Computed values

Task: estimate the r²SCAN result for monoclinic Zr₈NS₂ (No. 12).
Answer: Zr 4d orbital occupancy per atom 3.0, centre of gravity of the occupied Zr 4d states with respect to the Fermi energy -1.74 eV, N 2p orbital occupancy per atom 4.1, centre of gravity of the occupied N 2p states with respect to the Fermi energy -4.96 eV, S 3p orbital occupancy per atom 4.4 and centre of gravity of the occupied S 3p states with respect to the Fermi energy -5.93 eV

Q: What does r²SCAN give for the 119Sn Mössbauer spectrum of NdPtSn (P-62m)?
A: The isomer shift at Sn nuclei (CaSnO₃ or SnO₂ standard) is 1.73 mm/s, the tin quadrupole splitting Δ is -0.65 mm/s, the electric field gradient (EFG) Vzz at tin nuclei is 7.71 ×10²¹ V/m² and the Sn-site field-gradient asymmetry parameter is 0.29.

Q: What does r²SCAN give for Mg6AlSn (P4/mmm)?
A: The Al 3p orbital occupancy per atom is 3.5, the centre of gravity of the occupied Al 3p states with respect to the Fermi energy is -2.39 eV, the Sn 5s orbital occupancy per atom is 1.8, the centre of gravity of the occupied Sn 5s states with respect to the Fermi energy is -7.45 eV, the Sn 5p orbital occupancy per atom is 4.2 and the centre of gravity of the occupied Sn 5p states with respect to the Fermi energy is -2.70 eV.

Q: What does r2SCAN+rVV10 give for triclinic C₂₈H₃₇N₃O₉ (No. 1)?
A: The dNN(H–O) is 0.97 angstrom, the dNN(H–N) is 1.01 angstrom, the dNN(C–H) is 1.08 angstrom, the dNN(C–O) is 1.22 angstrom, the dNN(C–N) is 1.34 angstrom and the shortest C–C distance is 1.38 angstrom.

Task: estimate the r²SCAN result for Au3O4 (P21/c).
Answer: second-order elastic constant C46 0.8 GPa

Task: estimate the r2SCAN+U result for CaFeV(P2O7)2 (P1).
Answer: shear elastic modulus 36.6 GPa, E 92.1 GPa, transverse contraction ratio 0.26, ρ 3.12 g/cm^3, K 56.3 GPa and universal anisotropy index A^U 1.6

Q: What does r²SCAN give for rhombohedral Au₉BaSb₂ (No. 166)?
A: The average partial charge on barium by Bader partitioning is 1.47 e, the average partial charge on gold by Bader partitioning is -0.27 e and the average partial charge on antimony by Bader partitioning is 0.49 e.

Q: What does r²SCAN give for monoclinic Sn₄Ga₂Ca₃ (No. 12)?
A: The ε″ (interband, 3 eV) is 17 and the ε″ (interband, 5 eV) is 5.5.

Task: estimate the r²SCAN result for rhombohedral SnIn₄MnS₈ (No. 160).
Answer: centre of gravity of the occupied Sn 5s states with respect to the Fermi energy -6.19 eV, Sn 5p orbital occupancy per atom 1.7, S 3p orbital occupancy per atom 4.7 and centre of gravity of the occupied S 3p states with respect to the Fermi energy -3.82 eV

Q: What does r²SCAN give for orthorhombic InZn₅Ag₆ (No. 65)?
A: The second-order elastic constant C44 is 54.7 GPa, the second-order elastic constant C55 is 58.2 GPa and the second-order elastic constant C66 is 22.9 GPa.

Task: estimate the r²SCAN result for orthorhombic Pt₅LaGe₂ (No. 71).
Answer: N(EF) with SOC 0.49 per eV per atom

Task: estimate the r2SCAN+rVV10 result for orthorhombic HPOF₂ (No. 61).
Answer: electron effective mass m* 1.30 m0

Task: estimate the r²SCAN result for orthorhombic Au₂YCa (No. 38).
Answer: V/N 24.2 A^3/atom

Q: What does r2SCAN+rVV10 give for monoclinic C₉H₆INO (No. 14)?
A: The N 2p orbital occupancy per atom is 2.3, the DOS-weighted average of E − E_VBM over occupied N 2p states is -7.03 eV, the I 5p orbital occupancy per atom is 4.8 and the DOS-weighted average of E − E_VBM over occupied I 5p states is -1.75 eV.

Q: What does r²SCAN give for monoclinic Cd₂SeO₆H₂ (No. 15)?
A: The dNN(H–O) is 0.97 angstrom, the dNN(Se–O) is 1.64 angstrom and the dNN(Cd–O) is 2.22 angstrom.

Task: estimate the r2SCAN+rVV10 result for monoclinic Pt₃SrBa₇ (No. 8).
Answer: average Bader volume of Ba 49.1 Å3, average Bader volume of Sr 39.9 Å3 and average Bader volume of Pt 44.8 Å3